At the LDA level, a neutral N vacancy (next to 6 In) in ScInN2 in R-3m (32-atom cell, from the pure elements) (remark: doubtful: it includes the strain energy of another functional's geometry) shows an E_form of 1.87 eV.

According to LDA, a neutral Bi monovacancy (V_Bi) in Bi2O2Te (bismuth oxytelluride) in #139 (25-atom cell, chemical potentials of the pure elements) has an E_form of 3.20 eV.

According to PET-OMAD-S (machine-learned potential), InGa3PBi2Sb in #8 has a polycrystalline transverse sound velocity of 1.793 km s⁻¹ and a Debye characteristic temperature from elastic data of 194.2 K.

According to PBE, the (110) face of hafnium zirconium nitride (HfZrN2) in #123 (film 4.6 angstroms in thickness) has a WF of 2.83 eV.